First-principles data

MgBr2 (magnesium bromide) (P6_3mc) was studied in rev-vdW-DF2, where its lowest zone-center optical phonon frequency (negative if imaginary) equals 19.38 cm-1, its lattice thermal conductivity at 300 K, averaged over x, y and z equals 3.891 W/(m K), its lattice thermal conductivity perpendicular to the c axis at 300 K equals 5.486 W/(m K), its lattice thermal conductivity in the c direction at 300 K equals 0.700 W/(m K) and its orientation-averaged phonon thermal conductivity at 300 K for isotopically pure material equals 3.924 W/(m K). Within TPSS, ordered In0.25Ga0.5Al0.25Sb0.25P0.75 (Pm) (remark: doubtful: it includes the strain energy of another functional's geometry) is found to have a mixing energy relative to Ga3AlSbP3 and In3AlSbP3 in the Pm structure of -7.754 meV per atom. Within mBJ, TlCuAgInCl6 (R3) is found to have an average electron effective mass of 0.78 m_0. Within DFT (r2SCAN), ordered Ge0.4Si0.6 (R3m) is found to have a lowest zone-center optical phonon frequency (negative if imaginary) of 63.47 cm-1. Hf6PtAl2 (P-62m) (-3% biaxial strain in the (11-20) plane) was studied in HISS, where its electronic DOS in a window of about ±0.2 eV centered on the Fermi energy equals 0.499 states/eV per atom, its strain energy E_s equals 28.74 meV per atom and its average in-plane normal stress (+ tensile, − compressive) equals -8.001 GPa. TiNb4 (C2/m) was studied in hybrid DFT (HSE06), where its average volume per atom equals 17.7 Å³/atom. CsK2Br3 (I4/mmm) was studied in DFT (r2SCAN), where its total (electronic + ionic) dielectric constant equals 6.1. Within HLE17, normal spinel copper(II) gallate is found to have an electronic DOS in a window of about ±0.4 eV centered on the Fermi energy of 0.421 states/eV per atom, a spin polarization near E_F of -95.34 % and a largest single-site spin moment (m_max) of 0.553 μ_B.